Task: estimate the HSE06 result for the (001) surface of MoRu6Al5 (Immm) (6.3 Å film).
Answer: work function φ 4.72 eV

Task: estimate the LDA result for the Mn2PAs (100) surface (Pmn2_1, #31) (9.7 Å slab).
Answer: work function φ 4.54 eV

Task: estimate the PBEsol result for a (100) film of Ta2WMn (about 9 Å thick ({110} on the underlying cubic axes), with Cu for the outermost Mn).
Answer: work function φ 4.67 eV

Task: estimate the HSE06 result for the (101) surface of PdAuIn4 (P4/mmm) (14.9 Å film).
Answer: work function φ 4.03 eV

Task: estimate the HSE06 result for the (110) surface of Sc4RhPd3 (P4/mmm) (6.8 Å film).
Answer: work function φ 3.72 eV

Task: estimate the LDA result for the LaNiSb (11-20) surface (P6_3/mmc, #194) (10.9 Å slab).
Answer: work function φ 3.90 eV

Q: What does r2SCAN give for the Zr3SiN (100) surface (Cmcm, #63) (5.1 Å slab)?
A: The work function φ is 3.31 eV.

Task: estimate the r2SCAN result for a (101)-oriented film of CaY4Pt5 (~10 Å thick ({510} of the parent cubic lattice), outermost Pt replaced by Ni).
Answer: work function φ 3.57 eV

Q: What does HSE06 give for the NiAuSn2 (100) surface (Pmmn, #59) (3.8 Å slab)?
A: The work function φ is 4.53 eV.

Task: estimate the r2SCAN result for the UPb2 (100) surface (Cmmm, #65) (9.0 Å slab).
Answer: work function φ 3.89 eV

Task: estimate the optB88-vdW result for the LaYNiCu (110) surface (F-43m, #216) (7.3 Å slab).
Answer: work function φ 2.50 eV

Q: What does rMS-RPBEl give for the (101) surface of Ti3Mo2Zn (P4/mmm) (12.0 Å film)?
A: The work function φ is 3.25 eV.

Q: What does r2SCAN give for the PdIn4 (001) surface (P4/nbm, #125) (5.8 Å slab) (remark: doubtful: the k-mesh, or the interpolation on it, may be too coarse)?
A: The work function φ is 4.15 eV.

Task: estimate the LDA result for the (100) surface of Rh2Cu5 (C2/c) (11.4 Å film).
Answer: work function φ 4.62 eV

Task: estimate the HSE12s result for the (110) surface of VRh3Ga2 (P4/mmm) (6.0 Å film).
Answer: work function φ 4.59 eV

Task: estimate the HISS result for the (110) surface of NbMo2 (I4/mmm) (11.2 Å film).
Answer: work function φ 4.53 eV